Calculated properties

Hf2MoIn [Fm-3m] by r²SCAN+rVV10 -> modulus of elasticity in shear 45 GPa, Young's modulus 123 GPa
Bi16CuMg7Ca16 [No. 1] by r²SCAN+rVV10 -> modulus of elasticity in shear 22 GPa, Young's modulus 54 GPa
Ni2BiTe2 [No. 194] by r²SCAN+rVV10 -> modulus of elasticity in shear 25 GPa, Young's modulus 65 GPa
TaTi4Ge3 [No. 140] by r²SCAN -> modulus of elasticity in shear 73 GPa, Young's modulus 189 GPa
Pt2Tb3Si3 [No. 63] by r²SCAN -> modulus of elasticity in shear 67 GPa, Young's modulus 168 GPa
Zn2GeSe4 [No. 82] by r²SCAN+rVV10 -> modulus of elasticity in shear 28 GPa, Young's modulus 70 GPa
ReTaHf [No. 129] by r²SCAN -> modulus of elasticity in shear 106 GPa, Young's modulus 269 GPa
RhNb5Ta6 [No. 71] by r²SCAN -> modulus of elasticity in shear 56 GPa, Young's modulus 155 GPa
Cu2Pd5La4 [No. 10] by r²SCAN -> modulus of elasticity in shear 24 GPa, Young's modulus 66 GPa
Sn2Sc6O [No. 225] by r²SCAN -> modulus of elasticity in shear 46 GPa, Young's modulus 117 GPa
Al2SeS2 [I41md] by r²SCAN -> modulus of elasticity in shear 23 GPa, Young's modulus 55 GPa
ScRhSi2 [Pnma] by r²SCAN -> modulus of elasticity in shear 94 GPa, Young's modulus 233 GPa